compound  symmetry  case  method  remark  substitution energy [eV]
InScN₂  R3m, No. 160  O dopant on a N site (site 2 of 8), sublattice concentration 1/24  PBEsol  -  -2.8
chalcopyrite copper aluminum sulfide  -  Mo dopant on a Cu site, sublattice concentration 1/8  PBEsol  -  3.6
chalcopyrite CdSnAs2  I-42d  Bi substituting for Cd, 1 in 8  LDA  doubtful: it includes the strain energy of another functional's geometry  1.5
Mo₅B₃  Fmmm, No. 69  S dopant on a B site (10-fold site), sublattice concentration 1/12  HSE06  -  1.2
β-MoGe2  I4/mmm  Hf substituting for Mo, 1 in 16  HSE06  -  0.4
Al₃In₃P₅As  P1, No. 1  Si dopant on an In site (site 2 of 3), sublattice concentration 1/6  TM  doubtful: it includes the strain energy of another functional's geometry  0.9
Ag4CuIn  P4/mmm  Mg substituting for Ag (13-fold site), 1 in 16  r2SCAN+SOC  doubtful: it includes the strain energy of another functional's geometry  -0.4
Tl₂SrO₂  R3̄m, No. 166  Pb dopant on a Tl site, sublattice concentration 1/14  r2SCAN+D3(BJ)  -  0.6
Sc4InSnC2  P-6m2  Nb substituting for Sc (site 1 of 2), 1 in 16  r2SCAN+D3(BJ)-ATM+SOC  -  0.3
LiNbO3-type zinc metatitanate  -  vanadium dopant on a Ti site, sublattice concentration 1/8  PBEsol  -  2.6
Au₂Y  I4/mmm, No. 139  In dopant on an Au site, sublattice concentration 1/18  r2SCAN+D3(BJ)+SOC  doubtful: it includes the strain energy of another functional's geometry  0.8
wurtzite CdS  P63mc  W substituting for Cd, 1 in 18  r2SCAN  doubtful  4.3
Ta3Ti2VC6  P-1  Nb substituting for Ta (site 2 of 2), 1 in 6  HSE06  -  0.1
ZrIBr2  Amm2  Cl substituting for I, 1 in 8  rVV10  -  -0.8
Au3Ag7  P-1  Ni substituting for Au (next to 10 Ag and 2 Au), 1 in 9  r2SCAN  -  1.0
silver tetracyanoborate (AgBC₄N₄)  P4̄3m, No. 215  Pt dopant on a B site, sublattice concentration 1/4  PBEsol  -  2.9
Ta2W2Mo  R-3m  V substituting for W, 1 in 14  r2SCAN+SOC  doubtful: it includes the strain energy of another functional's geometry  0.2
ilmenite magnesium metatitanate  -  Ga dopant on a Mg site, sublattice concentration 1/8  r2SCAN  -  3.6
pyrite-type GeN₂  -  S dopant on a N site, sublattice concentration 1/16  HSE06  doubtful: it includes the strain energy of another functional's geometry  4.8
Zn₄PdY  F4̄3m, No. 216  Ta dopant on an Y site, sublattice concentration 1/4  MACE-MPA-0 (machine-learned potential)  -  2.5
AgAuZr₂  I4/mmm, No. 139  Zn dopant on an Ag site, sublattice concentration 1/8  r2SCAN  -  -0.5
Fe₃Ru₃V₂  R3m, No. 160  Cr dopant on a vanadium site (14-fold site), sublattice concentration 1/8  r2SCAN  doubtful: it includes the strain energy of another functional's geometry  1.5
AlB2-type HfB2  P6/mmm  Na substituting for Hf, 1 in 8  r2SCAN  -  4.4
beta-indium monoselenide  -  Ga dopant on an In site, sublattice concentration 1/16  LAK  doubtful: it includes the strain energy of another functional's geometry  0.2
BiTeO₄  P1, No. 1  As dopant on a Bi site (site 3 of 3), sublattice concentration 1/8  PET-OMat-S (machine-learned potential)  doubtful: the cell isn't fully relaxed  0.5
ScIn3Al4N8  P3m1  Pb substituting for In (site 3 of 3), 1 in 9  vdW-DF-C09  doubtful: it includes the strain energy of another functional's geometry  2.3
K2TeSe3  P21/c  Sb substituting for Se (site 3 of 3), 1 in 12  r2SCAN+D3(BJ)  doubtful: it includes the strain energy of another functional's geometry  0.9
Ga₁₂NiLu₄  Im3̄m, No. 229  Zr dopant on a Lu site, sublattice concentration 1/8  PET-OMat-S (machine-learned potential)  -  0.2
B2 RuV  -  Y dopant on a vanadium site, sublattice concentration 1/16  r2SCAN+SOC  doubtful: it includes the strain energy of another functional's geometry  0.8
InAl9Sb10  P1  Sn substituting for Al (site 9 of 9), 1 in 18  r2SCAN+D3(BJ)-ATM  -  1.3
AgCuHgGeS4  I-4  P substituting for S, 1 in 16  PBEsol  -  1.0
Al3P2Sb  I-4m2  Si substituting for Al (next to 2 P and 2 Sb), 1 in 15  r2SCAN  -  2.0